Calculated properties

When the band of the C-O stretch of CO bonded to Ru (the higher in wavenumber of 2 such; one mode per cell) at the reacting site after the step O-Ru(C5H5)(CO)2* + H2O → O-Ru(OH)(CO)2* + CpH (earlier: RuCpEt(CO)2 binds at O-H and loses Et as C2H6) on α-cristobalite SiO$_{2}$(101) slab bearing 4.9 single silanols (≡Si-OH) per square nanometer of surface (supercell cross-section 1.6 nm²) is calculated with r2SCAN+rVV10 (remark: not checked against measurements; the product may have lower forms), the out-of-plane IR intensity per cell is 200 km/mol.
We ran rev-vdW-DF2 on the band of the antisymmetric deformation of SnH3 bonded to Ge (2 modes per cell) at the reacting site after the step SnH4(g) → SnH3* + H* (at neighbouring atoms of two dimers in one row (bare Ge and bare Ge)) on clean Si(001)-(2×1) surface (supercell cross-section 2.4 nm²) (remark: not checked against measurements; the product may have lower forms) and found that its out-of-plane IR intensity per cell is 2.7 km/mol.
We ran rev-vdW-DF2 on the band of the symmetric N-H stretch of NH2 bonded to Hf (the lower in wavenumber of 2 such; one mode per cell) at the reacting site after the step N-HfCl2(NH2)* + NH3 → N-HfCl(NH2)2* + HCl (earlier: HfCl4 binds at N-H and loses Cl as HCl, then NH3 replaces the grafted group's Cl with NH2, releasing HCl) on NH$_{2}$/NH-terminated β-Si$_{3}$N$_{4}$(0001) (6.0 NH$_{2}$ nm⁻², 6.0 NH nm⁻²) (supercell cross-section 1.5 nm²) (remark: not checked against measurements; the product may have lower forms) and found that its out-of-plane IR intensity per cell is 0.3 km/mol.
When the band of the O-H stretch of weakly hydrogen-bonded OH bonded to two Al (the lower in wavenumber of 2 such; one mode per cell) at the reacting site before the step O-SiMe3* + Al2Me6 → O-Al2Me5* + SiMe4 (earlier: SiMe3(NMe2) binds at O-H and loses NMe2 as HNMe2) on hydroxylated α-Al2O3(0001), with 15.3 bridging OH per nm² (1.4 nm² cell) is calculated with DFT (PBEsol) (remark: not checked against measurements; rough, from few k-points), the integrated IR absorption intensity per cell, summed over both in-plane polarisations is 47 km/mol.
We ran rev-vdW-DF2 on the band of the antisymmetric deformation of CH3 bonded to Al (mixed with the antisymmetric deformation of CH3 bonded to Al and Rh; 2 modes per cell) at the reacting site before the step Cl* + AlMe2* → AlMe2Cl (earlier: AlMe2Cl monomer dissociates at its bond to Cl) on clean Rh(111) surface (supercell cross-section 1.0 nm²) (remark: not checked against measurements) and found that its out-of-plane IR intensity per cell is 0.0 km/mol.
When the band of the bend of OH bonded to two Hf (the lower in wavenumber of 2 such; 2 modes per cell) at the reacting site before the step O-H* + Si(nPr)Cl3 → O-Si(nPr)Cl2* + HCl on hydroxylated monoclinic HfO$_{2}$(-111) with terminal and bridging OH densities of 2.3 and 2.3 nm⁻² respectively (supercell cross-section 1.3 nm²) is calculated with rev-vdW-DF2 (remark: not checked against measurements), the out-of-plane IR intensity per cell is 49 km/mol.
We ran DFT (PBEsol) on the band of the bend of SiH bonded to two Ge and Si (the higher in wavenumber of 2 such; one mode per cell) at the reacting site before the step Cl* + H* → HCl(g) (at neighbouring atoms of two dimers in one row (Si-Cl and Si-H)) on otherwise clean Si0.25Ge0.75(001)-2×1 (supercell cross-section 2.5 nm²) (remark: not checked against measurements) and found that its out-of-plane IR intensity per cell is 0.0 km/mol.
We ran r2SCAN+rVV10 on the band of the bend of CH bonded to two C and Pt (the 2nd highest in wavenumber of 7 such; one mode per cell) at the reacting site after the step Pt(MeCp)Me3 → Pt(MeCp)Me2* + Me* on Ru(0001), with a quarter layer of O in hcp hollows (2×2) (1.0 nm² cell) (remark: not checked against measurements; the product may have lower forms) and found that its out-of-plane IR intensity per cell is 0.0 km/mol.
When the band of the O-H stretch of hydrogen-bonded OH bonded to Si (one mode per cell) at the reacting site after the step O-SiH2(NEt2)* + H2O → O-SiH2(OH)* + HNEt2 (earlier: SiH2(NEt2)2 binds at O-H and loses NEt2 as HNEt2) on a-InGaZnO$_{4}$ surface at a coverage of 6.9 OH/nm² (supercell cross-section 1.2 nm²) is calculated with rev-vdW-DF2 (remark: not checked against measurements; one small patch, and a learned potential made the glass; the product may have lower forms), the out-of-plane IR intensity per cell is 24 km/mol.
We ran r2SCAN+rVV10 on the band of the C-H stretch of CH3 bonded to N (the higher in wavenumber of 2 such; 2 modes per cell) at the reacting site before the step NMe2* → NMe* + CH3* (earlier: NMe2 is adsorbed alone) on clean Mo(110) surface (supercell cross-section 1.1 nm²) (remark: not checked against measurements) and found that its out-of-plane IR intensity per cell is 64 km/mol.
We ran r2SCAN+rVV10 on the band of the Si-H stretch of SiH bonded to Cl and two Ir (one mode per cell) at the reacting site before the step SiH2Cl* → SiH2* + Cl* (earlier: SiH2Cl2 dissociates at its bond to Cl) on bare Ir(111) (1.0 nm² cell) (remark: not checked against measurements; one H had left the Si atom beforehand, which the equation doesn't show) and found that its out-of-plane IR intensity per cell is 19 km/mol.
We ran rev-vdW-DF2 on the band of the twist of SiH2 bonded to C and Ge (mixed with the rock of CH3 bonded to Si; one mode per cell) at the reacting site after the step SiH3CH3(g) → SiH2CH3* + H* (at the two atoms of one dimer (bare Ge and bare Ge)) on clean Ge(001)-(2×1) surface (supercell cross-section 2.6 nm²) (remark: not checked against measurements; the product may have lower forms) and found that its out-of-plane IR intensity per cell is 0.0 km/mol.
When the band of the O-H stretch of hydrogen-bonded OH bonded to two La and Mo (one mode per cell) at the reacting site after the step O-H* + MoO2Cl2 → O-MoO2Cl* + HCl on hydroxylated (0001) face of La$_{2}$O$_{3}$ in the hexagonal phase with an areal density of 10.0 OH per nm² (supercell cross-section 1.2 nm²) is calculated with DFT (PBEsol) (remark: not checked against measurements; one of several forms of this termination; the product may have lower forms), the out-of-plane IR intensity per cell is 1.2 km/mol.
We ran r2SCAN+rVV10 on the band of the Cu-S stretch of S bonded to C and two Cu (mixed with the skeletal bend at S bonded to C and two Cu; skeletal bend at CH2 bonded to C and S; one mode per cell) at the reacting site after the step EtSH → SEt* + H* (EtSH dissociates at a bond to H) on clean Cu(111) surface (supercell cross-section 0.9 nm²) (remark: not checked against measurements; the product may have lower forms) and found that its out-of-plane IR intensity per cell is 1.2 km/mol.